Calculated properties

compound  symmetry  case  functional  remark  result
LaZnSi  I-4m2  neutral La interstitial, 30-atom cell  HSE06  -  density of states within about 0.4 eV of the Fermi level 0.340 states/eV per atom
Sn3S2Se4  -  nanosheet  r2SCAN+D3(BJ)  -  calculated band gap 1.18 eV
ordered Sr0.5Ca0.5TiF6  R-3m, rhombohedral  -  r2SCAN+D3(BJ)-ATM  -  electron effective mass 5.25 electron masses
Ni4AlGe  Pmc21, orthorhombic  neutral aluminum-on-germanium antisite (Al_Ge), 24-atom supercell, elemental reference states  HSE06  doubtful: it includes the strain energy of another functional's geometry  formation energy -0.44 eV
CaMgAu5  I-4m2  -  PET-OMAD-S (machine-learned potential)  -  shear modulus (Hill average) 29.40 GPa; Young's modulus (Hill average) 80.59 GPa; elastic constant C11 146.6 GPa; elastic constant C12 90.65 GPa; elastic constant C13 70.49 GPa; elastic constant C33 179.5 GPa
BS2  P21/c, monoclinic  substitutional silicon impurity at the boron site (Si_B) (site 1 of 2), substitution level 1/16  r2SCAN+D3(BJ)  -  lattice constant a 6.833 Å; lattice constant b 10.59 Å; lattice constant c 7.619 Å; mean distance from the doped site to its 3 nearest neighbours 2.144 Å; change in volume per atom -0.404 %
Cs2SiH2F4(010) surface  C2/m, monoclinic  5.9-Å-thick slab  optB88-vdW  -  surface energy 0.54 J/m²
ordered CdS0.25Se0.75  Amm2, orthorhombic  neutral selenium-on-sulfur antisite (Se_S), 32-atom supercell, elemental reference states  r2SCAN+rVV10+SOC  doubtful: it includes the strain energy of another functional's geometry  formation energy 0.16 eV
GaAl2N3  P31m  neutral Al vacancy (site 2 of 2), 36-atom cell, from the pure elements  HSE06  doubtful: it includes the strain energy of another functional's geometry  formation energy 9.78 eV
InAu2Sb(11-20) surface  R-3m, rhombohedral  8.3-Å-thick slab  r²SCAN  -  mean distance to the nearest neighbour 2.765 Å; distance between the film's outermost nuclei 6.188 Å; shortest distance between two atoms 2.715 Å
Hf3S5Te  P3m1, trigonal  substitutional bismuth impurity at the tellurium site (Bi_Te), substitution level 1/4  r2SCAN+D3(BJ)  -  lattice constant a 3.657 Å; lattice constant c 18.31 Å; mean distance from the doped site to its 3 nearest neighbours 3.056 Å; change in volume per atom -0.375 %
zincblende GaN  F-43m, cubic  substitutional silver impurity at the gallium site (Ag_Ga), substitution level 1/16  r²SCAN  -  net spin moment of the cell 2 μB; largest spin moment on one atom 0.361 μB
Hg3ZrSe2Br6  P21/c, monoclinic  -  HSE06  -  calculated smallest direct gap 3.099 eV
Mg3Cd3SSe5  Cm  -  r²SCAN  -  hole mass (harmonic mean over directions) 0.486 m_e; shear modulus (Hill average) 16.51 GPa; Young's modulus (Hill average) 44.83 GPa; energy of mixing from Cd6SSe5 and Mg6SSe5 in the P31m structure 5.646 meV/atom; Poisson's ratio (Hill average) 0.358; longitudinal speed of sound in a polycrystal 4.159 km/s
Ni2GaO4  I41/amd  Ge substituting for Ga, 1 in 4  r²SCAN  -  substitution energy 0.02 eV
Ag2CdSnS2Se2  C2  neutral S-on-Sn antisite, 32-atom cell, from the pure elements  MACE-MPA-0 (machine-learned potential)  -  formation energy 2.87 eV
RuNiCu  P3m1, trigonal  substitutional silver impurity at the ruthenium site (Ag_Ru), substitution level 1/9  r²SCAN  doubtful  substitution energy 0.67 eV
Pt3Pd13  Amm2, orthorhombic  neutral helium at an interstitial site (He_i), periodic cell with 32 atoms  PBEsol  -  density of states within about 0.4 eV of the Fermi level 1.576 states/eV per atom
Ga8N7P  Cm  neutral Ga vacancy (site 5 of 6), 32-atom cell, from the pure elements  r²SCAN  -  formation energy 6.30 eV
BaSr8As6  R-3, rhombohedral  -  LDA  doubtful: it includes the strain energy of another functional's geometry  formation energy -1.15 eV per atom
Ba2ZnSi2SO6  P1, triclinic  pair in the far arrangement  HSE06  -  calculated widest gap near the Fermi level 5.103 eV; calculated gap between filled and empty levels 5.103 eV; interaction energy of the pair (negative for attraction) 0.479 eV
Sr2Ga2Al(010) surface  C2/m, monoclinic  6.9-Å-thick slab  PBEsol  -  surface energy 0.84 J/m²
TaSe4  C2/c, monoclinic  neutral selenium-on-tantalum antisite (Se_Ta), Se-rich limit, 30-atom supercell  LDA  doubtful: it includes the strain energy of another functional's geometry  formation energy 2.15 eV
CaAu2GaGe  P4/nmm, tetragonal  neutral gold-on-calcium antisite (Au_Ca), 30-atom supercell, elemental reference states  PET-OMat-S (machine-learned potential)  -  formation energy 3.04 eV
Cu8In3Sn  P3m1, trigonal  neutral vacant indium site (Va_In) (next to 12 Cu, 1 In and 3 Sn), periodic cell with 36 atoms  HISS  -  density of states within about 0.4 eV of the Fermi level 0.210 states/eV per atom
SrPd2InSn  -  (100)-cut slab, thickness ≈ 9 Å, indices referred to the ordered cell, Ge substituted for the outermost Sn  HSEsol  -  calculated band gap 0.00 eV
VB2F8  C2/m, monoclinic  substitutional oxygen impurity at the fluorine site (O_F) (site 3 of 3), O doping level: 3.12%  HSE06+D3(BJ)  doubtful  calculated widest gap near the Fermi level 2.542 eV
ScTl2BiS4  P2/m  -  r²SCAN  -  lattice constant a 6.911 Å; lattice constant b 3.947 Å; lattice constant c 7.769 Å
PuPt5  F-43m, cubic  substitutional palladium impurity at the platinum site (Pd_Pt) (6-fold site), substitution level 1/20  PBEsol  not the ground state  substitution energy 0.17 eV
Ir2Rh  I4/mmm  (101) surface, 10.5 Å film  PBEsol  -  work function 5.13 eV
LaAlWO6(11-20) surface  P312, trigonal  10.1-Å-thick slab  PBEsol  -  electron affinity 4.30 eV
BaMgAg2In2  C2/m, monoclinic  substitutional strontium impurity at the barium site (Sr_Ba), substitution level 1/4  LDA  doubtful: it includes the strain energy of another functional's geometry  substitution energy 0.07 eV